First-principles data

According to r2SCAN+rVV10, the band of the torsion of OH bonded to Si (mixed with the bend of OH bonded to Hf; one mode per cell) at the reacting site after the step O-Hf(C5H5)2Cl* + H2O → O-Hf(C5H5)2(OH)* + HCl (earlier: HfCp2Cl2 binds at O-H and loses Cl as HCl) on hydroxylated α-cristobalite SiO2(101) (single silanols, 4.9 OH/nm²) (lateral cell size 1.6 nm²) (remark: not checked against measurements; the product may have lower forms) has an infrared intensity (per cell, field normal to the surface) of 0.1 km/mol.